Computed values

Compound  Symmetry  Method  Re(ε) at 633 nm  Imaginary permittivity ε″ at 633 nm
LaAgHg  P-6m2  r²SCAN  -13  12
Ba2MgPtO6  Fm-3m  r²SCAN  0.69  2.4
Mg2Pd4SnSb  R-3m  r²SCAN  -0.20  3.5
Zr2RhAl3  R-3m  r²SCAN  -6.1  19
Ti2Cu3Al3  Pmmm  r²SCAN  0.37  13
Cu3Ni4ZrO12  Im-3  r2SCAN+U  1.5  4.2
fcc Nd  Fm-3m  r²SCAN  -9.4  17
SrRu2Ge2  I4/mmm  r²SCAN  4.1  13
HfZr2NiIr2Al3  Amm2  r²SCAN  5.0  23
Ba2Ir12Si7  P-6  r²SCAN  2.9  23
Ca3Pd2Au7  R-3m  r²SCAN  -6.1  12
Ba2Ag4Bi3Sb  P-4m2  r2SCAN+rVV10  7.1  15